First-principles data

When MgAg2Ga5 [Pbam] is calculated with r²SCAN, the D(E) averaged from about 0.4 eV below to about 0.4 eV above EF is 0.306 states/eV per atom.
When UOTe [P4/nmm] is calculated with r²SCAN (remark: doubtful: the cells may be in different spin or electronic states, so their differences needn't come from the stated change), the D(E) averaged from about 0.4 eV below to about 0.4 eV above EF is 1.047 states/eV per atom and the spin polarization near the Fermi level is 92.75 %.
When W_Ta in tetragonal Ta2Co [I4/mcm] (on 1 of 16 sublattice sites) is calculated with PBEsol, the D(E) averaged from about 0.4 eV below to about 0.4 eV above EF is 0.905 states/eV per atom.
We ran r²SCAN on Se substituting for B in Ti4BN2 [Cmcm] (1 in 6) and found that its D(E) averaged from about 0.4 eV below to about 0.4 eV above EF is 0.413 states/eV per atom.
We ran HSE06 on Zr_Hf^0 in triclinic Hf2Zr2C3 [P-1] (28-site supercell) and found that its D(E) averaged from about 0.4 eV below to about 0.4 eV above EF is 0.267 states/eV per atom.
When Pd9AgZn2 [P4/mmm] is calculated with SOGGA11, the D(E) averaged from about 0.4 eV below to about 0.4 eV above EF is 0.878 states/eV per atom.
We ran PBEsol on Va_Ir^0 in tetragonal FeIr4Al3 [P4/mmm] (32-site supercell) and found that its D(E) averaged from about 0.4 eV below to about 0.4 eV above EF is 0.508 states/eV per atom, its spin polarization near the Fermi level is -45.89 %, its total spin moment per cell is 16.11 Bohr magnetons and its maximum atom-resolved spin moment is 3.155 Bohr magnetons.
We ran HSE12s on Ga substituting for Zn in LaZnC [C2/m] (1 in 8) and found that its D(E) averaged from about 0.4 eV below to about 0.4 eV above EF is 0.546 states/eV per atom.
When Va_Ag^0 in tetragonal Ti5AgAl4 [P4/mmm] (40-site supercell) is calculated with PBEsol, the D(E) averaged from about 0.4 eV below to about 0.4 eV above EF is 0.943 states/eV per atom.
When Ag_i^0 in triclinic SrAg2BiF8 [P-1] (36-site supercell) is calculated with r²SCAN (remark: doubtful: the average over energy may be far from the value at the Fermi level itself, and can even change the other way), the D(E) averaged from about 0.4 eV below to about 0.4 eV above EF is 0.534 states/eV per atom.
When W substituting for Ti in TiCr2 [Fd-3m] (1 in 8) is calculated with PBEsol, the D(E) averaged from about 0.4 eV below to about 0.4 eV above EF is 0.661 states/eV per atom.
We ran r2SCAN+SOC on Va_Ba^0 (next to 2 Al and 10 Ga) in orthorhombic Ba2Ga3Al [Fmmm] (24-site supercell) and found that its D(E) averaged from about 0.4 eV below to about 0.4 eV above EF is 0.613 states/eV per atom.
We ran vdW-DF-cx on tetragonal HfZr2In [P4/mmm] and found that its D(E) averaged from about 0.4 eV below to about 0.4 eV above EF is 0.916 states/eV per atom.
We ran r2SCAN+SOC on hexagonal NbMoCN [P-6m2] and found that its D(E) averaged from about 0.4 eV below to about 0.4 eV above EF is 0.352 states/eV per atom.
We ran r2SCAN+SOC on Ga_In in cubic Pd7In [Fm-3m] (on 1 of 4 sublattice sites) and found that its D(E) averaged from about 0.4 eV below to about 0.4 eV above EF is 1.127 states/eV per atom.
We ran r²SCAN on orthorhombic LaLu2NiAl3Ge2 [Amm2] and found that its D(E) averaged from about 0.4 eV below to about 0.4 eV above EF is 0.420 states/eV per atom and its formation energy referenced to the P-62m phases of Lu3NiAl3Ge2 and La3NiAl3Ge2 is 19.49 meV per atom.
We ran r²SCAN on triclinic PtNiGa [P-1] and found that its D(E) averaged from about 0.4 eV below to about 0.4 eV above EF is 0.499 states/eV per atom.
When Lu_Y in rhombohedral YSc2Pd4Zn [R-3m] (on 1 of 4 sublattice sites) is calculated with HSE06, the D(E) averaged from about 0.4 eV below to about 0.4 eV above EF is 0.502 states/eV per atom.
We ran r2SCAN+D3(BJ)-ATM+SOC on Sb substituting for Sn in Zr2Sn [P4/nmm] (1 in 8) and found that its D(E) averaged from about 0.4 eV below to about 0.4 eV above EF is 0.748 states/eV per atom.
We ran TM on Sc_Ba in cubic BaMoO3 (25% Sc substitution) (remark: doubtful: the cell's symmetry or starting geometry may have kept it from a lower structure) and found that its D(E) averaged from about 0.4 eV below to about 0.4 eV above EF is 0.594 states/eV per atom.
We ran rVV10 on orthorhombic TaW2SnS8 [Imm2] and found that its D(E) averaged from about 0.4 eV below to about 0.4 eV above EF is 0.230 states/eV per atom.
When S substituting for Te in PtTe [R-3m] (1 in 14) is calculated with r2SCAN+D3(BJ), the D(E) averaged from about 0.4 eV below to about 0.4 eV above EF is 0.435 states/eV per atom.
When Cr_Mo in beta-Mn-type Mo3Al2C (on 1 of 12 sublattice sites) is calculated with rev-vdW-DF2, the D(E) averaged from about 0.4 eV below to about 0.4 eV above EF is 0.657 states/eV per atom, the spin polarization near the Fermi level is 5.24 %, the total spin moment per cell is 1.517 Bohr magnetons and the maximum atom-resolved spin moment is 1.390 Bohr magnetons.
We ran PBEsol on Al_Co in monoclinic Co2Pd5Ni4 [P2/m] (on 1 of 6 sublattice sites) and found that its D(E) averaged from about 0.4 eV below to about 0.4 eV above EF is 1.263 states/eV per atom, its spin polarization near the Fermi level is -48.15 %, its total spin moment per cell is 19.67 Bohr magnetons and its maximum atom-resolved spin moment is 1.901 Bohr magnetons.